r2SCAN run on UFe2P2 (I4/mmm) finished: unscreened intraband plasma energy = 3.53 eV, lowest of the three principal unscreened plasma energies = 3.29 eV, energy of the lowest plasmon mode = 18.47 eV, solar energy absorption of an opaque layer = 48 %, visible light transmittance of a 10 nm film = 27 %, hyperbolic bandwidth = 0.00 eV
r2SCAN run on Cd(BF4)F (C2/c) finished: conduction-band density-of-states effective mass = 0.68 m_e, effective conduction band density of states (300 K) = 1.4e+19 per cm³, energy difference between the first and second conduction bands = 2.75 eV, m_h* = 1.9 m_e, valence-band density-of-states effective mass = 2.5 m_e, N_v at 300 K = 1e+20 per cm³